{"compound": "free-standing fluorite (Fm-3m) CeO₂(100) slab with 6 cation layers", "system": "with 1 × (O replaced by NH) on each face per 29 Å² cell", "method": "r2SCAN+rVV10", "remark": "not checked against measurements", "average Bader charge per cation in cation layer 1 from each surface, both sides averaged [e]": 2.28, "average Bader charge per cation in cation layer 2 from each surface, both sides averaged [e]": 2.38, "average Bader charge per cation in cation layer 3 from each surface, both sides averaged [e]": 2.38}
{"compound": "free-standing (210) slab of antipolar orthorhombic (Pbca) HfO₂ with 8 cation layers", "system": "indexed on a 10.0 × 5.2 × 5.0 Å cell, with 6 H2O taken up on each face per 73 Å² cell", "method": "r2SCAN+rVV10", "remark": "not checked against measurements", "average Bader charge per cation in cation layer 1 from each surface, both sides averaged [e]": 2.68, "average Bader charge per cation in cation layer 2 from each surface, both sides averaged [e]": 2.66, "average Bader charge per cation in cation layer 3 from each surface, both sides averaged [e]": 2.66, "average Bader charge per cation in cation layer 4 from each surface, both sides averaged [e]": 2.66}
{"compound": "free-standing (011) slab of antipolar orthorhombic (Pbca) Hf₀.₅Zr₀.₅O₂ with 12 cation layers", "system": "indexed on a 10.0 × 5.2 × 5.1 Å cell, Hf and Zr in alternate planes, bare", "method": "r2SCAN+rVV10", "remark": "not checked against measurements", "average Bader charge on the cations of cation plane 1, counting from the surface of higher vacuum energy [e]": 2.58, "average Bader charge on the cations of cation plane 2, counting from the surface of higher vacuum energy [e]": 2.64, "average Bader charge on the cations of cation plane 3, counting from the surface of higher vacuum energy [e]": 2.67, "average Bader charge on the cations of cation plane 4, counting from the surface of higher vacuum energy [e]": 2.67, "average Bader charge on the cations of cation plane 5, counting from the surface of higher vacuum energy [e]": 2.67, "average Bader charge on the cations of cation plane 6, counting from the surface of higher vacuum energy [e]": 2.67}